DFT results

| Crystal | Space group | System | Functional | Remark | Result |
|---|---|---|---|---|---|
| the gas-phase dissociative electron attachment e⁻ + IrS3 → IrS2⁻ + S | - | - | B2GP-PLYP-D3(BJ)//ωB97X-D3(BJ) | not checked against measurements | 0 K thermochemical threshold energy 0.64 eV |
| acac adsorbed on Ni/Si-terminated NiSi(111) | - | acac: acetylacetonate | RPBE//rev-vdW-DF2 | the same calculation in rev-vdW-DF2 missed its lab check | formation energy (gas-phase references: CH4, H2O, H2) 5.37 eV |
| F⁻ + TiF3⁺ ion-pair channel of gas-phase TiF4 under electron impact | - | - | CCSD(T)//ωB97X-D3(BJ) | not checked against measurements | 0 K thermochemical threshold energy 11.82 eV |
| (101)-oriented α-cristobalite SiO2 with a single-silanol surface concentration of 4.9 × 10¹⁴ cm⁻² | - | N atom (in C12H34N4Zr; bonded to H, 2 C and Zr; donating an H bond to O) of reacted Zr(NEtMe)4 (turned into C12H34N4Zr (with H2 from the slab, on O)), coverage 0.61 per nm² | PBEsol ΔSCF on r2SCAN+rVV10 geometries | its lab check passed, but had no case like this; other products may be lower | N 1s BE (vs. E_vac of the adsorbate-free surface, one-point calibration to experiment) 404.94 eV |
| unsupported (010) nanosheet comprising 4 cationic layers of orthorhombic Pca21-HfO2 | - | polar axis c, in-plane lattice relaxed, with areas as cut, bare | LDA on r2SCAN+rVV10 geometries | not checked against measurements | surface energy σ (mean of both faces) 2.1 J/m2; E − E(bulk monoclinic P21/c) 912.7 meV per cation; parent bulk phase energy with the monoclinic (P21/c) bulk set to zero 48.6 meV per cation; absolute difference in E_vac between the top and bottom surfaces 0.00 eV |
| bilayer of WSSe (S-W-Se from the bottom) on WSe2 with its upper layer shifted 1/6 of the cell's long diagonal from AbA AcA stacking | - | sites lettered from the bottom, anions in capitals, strained to a common lattice, AbA BaB is at 1/3 | r2SCAN+rVV10 | not checked against measurements | total energy relative to the AbA BaB configuration 45.37 meV per unit cell; interlayer distance between facing atomic planes 3.519 Å; change in electrostatic potential from the bottom vacuum to the top vacuum 658.8 mV |
| gas-phase reaction SbI2 → SbI + I | - | - | CCSD(T)//PBE0-D3(BJ) | - | DH_298 (bond dissociation enthalpy) 192.0 kJ/mol |
| bare W(110) | - | reaction [C2H5O]* + Hf(NMe2)4 → NMe2* + [C2H5O]Hf(NMe2)3 (Hf(NMe2)4 = tetrakis(dimethylamido)hafnium) at a full inhibitor layer of ethanol (bound by EtOH → C2H5O* + ½ H2; 6.7 per nm²), less one molecule per cell,, 1.48 nm² cell, gas at 10 Pa | transition-state theory on optB88-vdW//r2SCAN+rVV10 | not checked against measurements; from a constrained structure, not a true saddle; its electronic state is in doubt; the reference layer relaxed to a lower form; with estimated vibrations | log10 of the rate constant from the adsorbed state in s⁻¹ at 250 °C -25.8 |
| w-aluminium nitride | - | tungsten interstitial, neutral, averaged over directions | r2SCAN + T-matrix and Boltzmann transport | this method missed its lab check | lattice thermal conductivity κL (300 K, 1e17 defects/cm³) 342 W m⁻¹ K⁻¹; phononic thermal conductivity at room temperature with 1 × 10¹⁸ defects per cubic centimeter 321 W m⁻¹ K⁻¹; lattice thermal conductivity at room temperature for a defect concentration of 1 × 10¹⁹ cm⁻³ 222 W m⁻¹ K⁻¹; lattice thermal conductivity (LTC) with 1 × 10^20 defects/cm^3 at room temperature 80.9 W m⁻¹ K⁻¹ |
| BuSH adsorbed on TiN(111), with a full layer of O in the places of the next N | - | coverage 1.08 per nm², intact | vdW-DF2 | not checked against measurements; the slab relaxes otherwise than in r2SCAN+rVV10; an idealized termination | energy of adsorption, negative when adsorption is favorable -1.12 eV |
| glassy InGaZnO4 | - | H atom (of a hydroxyl; nearest O at 0.995 and 1.73 Å; its O has Ga at 1.87 Å (which has 5 O), In at 2.09 Å (6 O)) at an O vacancy holding two H (charge +2; as one H on metal and a hydroxyl; the missing O was bonded to 2 In, 1 Ga and 1 Zn; nearest metals In at 2.0 Å, Zn at 2.1 Å, Ga at 2.3 Å, In at 2.8 Å and Zn at 3.2 Å) | LAK on r2SCAN geometries | such values missed their lab check, which had only other elements; a learned potential made the glass | NQCC C_Q for ²H 0.201 MHz; quadrupole asymmetry parameter η 0.12 |
| S substituting for Si at the coincidence interface of tetragonal MoSi2(110) with β-Si3N4(0001) | - | one solute atom per 0.53 nm², matched at 3:1 surface cells, rotated by 29.9°, Si3N4 strained by 3.1% and 2.8% | RPBE | the same calculation in r2SCAN missed its lab check; an idealized interface, with no sites tried inside the Si3N4; the fracture surfaces are metastable | change in Griffith work of interfacial separation per solute atom (Rice-Wang, negative if embrittling), solute on the MoSi2 fracture surface 0.25 eV |
| the gas-phase reaction HfCl4 + cyclo[CH2SiH2CH2SiH2] → Hf(CH2SiH2CH2SiH2Cl)Cl3 | - | second reactant: a molecular model of a carbosilane ring of two Si; surface modeled: a low-k organosilicate | PBE0-D3(BJ)//ωB97X-D3(BJ) | not checked against measurements; the new group bends back onto the metal, which a surface may not allow; the bond is only partly broken in the product | ΔrH(298 K) -20.9 kJ/mol |
| Te-doped Si3Ge (P-4m2, 1.5×10²¹ cm⁻³, 12.5% of Ge sites substituted) | - | ordered alloy, periodic array of neutral dopants, at the undoped r2SCAN lattice, no spin-orbit coupling | TASK on r2SCAN geometries | the same calculation in HSE06 missed its lab check | optical mass for the same number of electrons added to the frozen bands of the undoped host 0.455 m_e; ħω_p (unscreened, undoped host in the RBA, equal electron density) 3.02 eV |
| intermediate complex in the gas-phase oxidative addition reaction of Ni(CO)3 with HI yielding NiHI(CO)3 | - | singlet, with both the old and the new bonds | ωB97X-D3(BJ) | - | relative entropy at 298 K and 1 bar (vs. separated reactants) -129.6 J/(mol K); net Hirshfeld charge on the first reactant moiety 0.00 e |
| F-terminated β-Ga2O3(010) (11.6 F/nm²) | - | reaction Ga* + 3 F* + 2 C2H6(g) → Ga vacancy + GaF(C2H5)2(g) + 2 HF(g) at a top Ga atom (originally bonded to 3 F and 2 O), 1.37 nm² cell | HSE06-D3(BJ)//r2SCAN+rVV10 | r2SCAN+rVV10 missed its lab check on which materials etch; the surface is metastable, as it has a lower form | overall reaction energy per removed atom 5.90 eV |
| bare Cu(111) | - | Si atom (in ISi; bonded to I, and to 3 Cu of the surface) of reacted SiI4 (split into ISi (on Cu) and 3 × I (on Cu)), coverage 1.14 per nm² | r2SCAN on r2SCAN+rVV10 geometries | other products may be lower | ground-state q_Bader(Si) 0.74 e; Q_Bader of Si (final state, incl. core-hole charge) -0.18 e; ΔN_Bader of the adsorbate (core-hole state minus ground state, overestimates charge transfer) 1.53 |
| oxygen vacancy near the a-SiO2/a-InGaZnO4 interface (model 2) | - | 6.6 Å into the amorphous InGaZnO4 from interface 1 | r2SCAN | one site in one model; a metastable level in HSE06; the glass itself may hold the carrier; the same calculation in HSE06 missed its lab check | thermodynamic transition level ε(+1/0) relative to the valence band maximum of amorphous InGaZnO4 1.12 eV |
| HCl on the fully Si–OH terminated Si(111) surface | - | coverage 0.87 per nm², intact | RPA@PBEsol//r2SCAN+rVV10 | not checked against measurements; partly dissociated, with a bond stretched by over 18%; an idealized termination | energy of adsorption, negative when adsorption is favorable -0.23 eV |
| F⁺ fragment ion production via e⁻ + ZnF(OH) → Zn(OH) + F⁺ + 2e⁻ in the gas phase | - | - | r2SCAN-D4//ωB97X-D3(BJ) | not checked against measurements | 0 K thermochemical threshold energy 22.73 eV |
| sapphire (aluminium oxide) | - | rhodium on the aluminum site, net spin 1 μB at charge -1 and 2 μB at charge -2 | r2SCAN | such energies were too low in their lab check | photon energy of vertical emission on electron capture at charge -1, if radiative 0.19 eV; vertical optical transition energy for electron ionization at q = -2 3.30 eV; Eem for hole capture at q = -2 (vertical, if radiative) 3.85 eV; vertical valence-band-to-defect transition energy, initial charge -1 6.96 eV |
| t-phase ZrO2 (P42/nmc) with 6.25% Gd (cation-site basis) and 1.56% compensating O vacancies (O-site basis) | - | clamped to the polar phase's (001) plane at 0% biaxial strain, in its own lowest orientation, one quasi-random Zr30Gd2O63 cell | PBEsol | not checked against measurements | shortest axis of the pseudocubic unit cell 5.077 Å; length of the middle pseudocubic axis 5.084 Å; longest edge of the pseudocubic cell 5.262 Å |
| vapor-phase abstraction reaction of RuCl4 with hydrogen atoms producing RuCl3 and HCl | - | - | PW6B95-D3(BJ)//ωB97X-D3(BJ) | the same calculation in ωB97M-V missed its lab check on activation energies; a ground state's spin is unsure; a far lower saddle may exist | enthalpy change from separated reactants to the quartet-path TS at 298 K -157.9 kJ/mol |
| wurtzite GaN | P63mc | Ge on Ga's site next to Li on Ga's site, charge -1, Cs symmetry, local vibrational mode: the 4th highest of 8, mainly a stretch of N-Li, in a phonon gap | r2SCAN | - | fraction of the mode's kinetic energy on one N atom 2.02 Å from the defect Li atom 0.32; fractional contribution of the defect's lithium atom to the kinetic energy of the mode 0.16; mode kinetic energy fraction on N at 2.01 Å from the defect Li atom (higher value of 2 such neighbors) 0.14; mode kinetic energy fraction on N at 2.01 Å from the defect Li atom (lower value of 2 such neighbors) 0.12; squared amplitude of the normalized mass-weighted eigenvector on a N atom close to the defect 0.06; squared amplitude of the normalized mass-weighted eigenvector on a Ga atom close to the defect 0.02 |
| supported Cu_3 cluster on bare RuAl(110) | - | lowest heaped or upright form | PBEsol | - | shortest intracluster Cu–Cu distance 2.31 Å; shortest distance to a surface Ru atom 2.41 Å; net atomic charge summed over the cluster, Bader method -0.16 e; ms of the cluster (Hirshfeld, net) 0.0 μ_B; energy to detach the cluster from the support with its shape held frozen (positive if bound) 5.73 eV |
| amorphous In-Ga-Zn oxide (In:Ga:Zn = 1:4:1) | - | O atom (bonded to 2 Ga and 2 Zn at 1.95 to 2.02 Å), defect-free, quenched sample 2 | r2SCAN | such values missed their lab check; a learned potential made the glass | NQCC C_Q for ¹⁷O 3.09 MHz; quadrupole asymmetry parameter η 0.55 |
| LiNbO3 | R3c | LiNbO3-type structure, in uniaxial strain normal to (10-10), lateral lattice held | r2SCAN | not checked against measurements; the functionals may not fail in the same way | ideal strength under uniaxial strain (first maximum of the true stress) 10.0 GPa; engineering tensile strain at peak stress 7.5 %; ideal strength σ_max normalised to the longitudinal elastic modulus 0.048 |
| t-phase HfO2 (P42/nmc) with 6.25% Gd (cation-site basis) and 1.56% compensating O vacancies (O-site basis) | - | clamped to the polar phase's (001) plane at -2% biaxial strain, in its own lowest orientation, one quasi-random Hf30Gd2O63 cell | r2SCAN+rVV10 | - | ECN(Gd) 7.8; average bond distance of Gd to its bonded neighbors 2.329 Å; ECN(Hf) 6.8; average bond distance of Hf to its bonded neighbors 2.131 Å; ECN(O) 3.5; average bond distance of O to its bonded neighbors 2.142 Å |
| wurtzite GaN with Ca on 16.7% of the cation sites and Ti on 16.7% of the cation sites | - | stress-free, one quasi-random Ga32Ca8Ti8N48 cell, single domain | LDA | not checked against measurements | piezoelectric modulus e33 1.27 C/m²; piezoelectric modulus e31 -0.50 C/m²; piezoelectric modulus e15 -0.30 C/m²; thin-film piezoelectric stress constant e31,f (clamped) -1.11 C/m² |
| gaseous PO2Cl | - | name: chlorodioxophosphorus | ωB97X-D3(BJ) | - | Hirshfeld atomic charge of P 0.58 e; Hirshfeld charge on each O atom -0.31 e; Hirshfeld atomic charge of Cl 0.04 e |
| reaction MoOCl4* + B* → MoOCl3* + BCl* on the Mo(110) surface | - | - | harmonic transition-state theory on optB88-vdW//rev-vdW-DF2 | the same calculation in rev-vdW-DF2 missed its lab check on barriers; the barrier may be far too high, as the path may not begin at the reactant's lowest pose | lg(kf/s⁻¹) at 200 °C, site-normalised, unit coverages 5.3; lg(kf/s⁻¹) at 300 °C, site-normalised, unit coverages 6.6; lg(kf/s⁻¹) at 400 °C, site-normalised, unit coverages 7.6; base-10 logarithm of the per-site reverse rate constant in s⁻¹ at 300 °C and unit coverages 2.7 |
| gas-phase reaction e + Si(OH)4 → OH⁺ + Si(OH)3 + 2e | - | - | r2SCAN-D4//ωB97X-D3(BJ) | not checked against measurements | 0 K thermochemical threshold energy 18.60 eV |